Formula	Symmetry	Case	Functional	Remark	Result
chondrodite Mg5Si2O8F2	-	holes	HSE06 + spin-orbit coupling	-	Seebeck coefficient α for a doping density of 1e+18/cm³ at 300 K 698 uV/K; Seebeck coefficient α for a doping density of 1e+19/cm³ at 300 K 499 uV/K; Seebeck coefficient α for a doping density of 1e+20/cm³ at 300 K 303 uV/K; Seebeck coefficient α for a doping density of 1e+21/cm³ at 300 K 117 uV/K
monoclinic Ag2ZnSnTeS3	Cm	holes	r²SCAN + spin-orbit coupling	The undoped crystal's own electrons and holes change the coefficient by 10 μV/K or more up to 10¹⁹ per cm³ at 600 K and up to 10²⁰ at 900 K, and the second set's often at heavier doping and lower temperature too. Those values, of which some even have their sign reversed, hang on the gap, and on giving electrons and holes the same relaxation time. r2SCAN usually makes a gap too narrow. HSE06 gives these bands a gap of 0.89 eV	max. power factor/τ (T = 300 K) 22 ×10¹⁰ W/(m K² s); max. power factor/τ (T = 600 K) 41 ×10¹⁰ W/(m K² s); max. power factor/τ (T = 900 K) 52 ×10¹⁰ W/(m K² s)
Sr5Ge2N6	C2/c	-	r2SCAN	-	distance to the convex hull 0.0 meV per atom; cohesive energy Ec 4.30 eV per atom; mass density 4.88 g cm⁻³
trigonal Ca2Bi2Se5	P-3m1	-	r²SCAN + spin-orbit coupling	The undoped crystal's own electrons and holes change the coefficient by 10 μV/K or more up to 10¹⁸ per cm³ at 600 K and up to 10¹⁹ at 900 K, and the second set's often at heavier doping and lower temperature too. Those values, of which some even have their sign reversed, hang on the gap, and on giving electrons and holes the same relaxation time. r2SCAN usually makes a gap too narrow. HSE06 gives these bands a gap of 0.72 eV	undoped thermopower S at 300 K with relaxation time inversely proportional to the DOS -570 uV/K; undoped thermopower S at 600 K with relaxation time inversely proportional to the DOS -291 uV/K; undoped thermopower S at 900 K with relaxation time inversely proportional to the DOS -193 uV/K